| Compound | Symmetry | Method | Result |
|---|---|---|---|
| orthorhombic PtAgAu₂ | Cmmm | r²SCAN | spectral extent of optical hyperbolicity 0.00 eV; mean imaginary part of the interband dielectric function from 800 to 2500 nm 27 |
| cubic ErPdCu₄ | F4̄3m | r²SCAN | elastic modulus c11 205 GPa; elastic modulus c12 104 GPa; elastic modulus c44 45.9 GPa |
| monoclinic Ag₅BiS₅ | C2/m | r²SCAN | position of the reflectivity dip 650 nm; reflectance R(λ_dip) 24 % |
| Na2BaBr4 | Cmcm | r2SCAN+rVV10 | minimum Na–Br interatomic distance 2.84 Å; minimum Ba–Br interatomic distance 3.20 Å |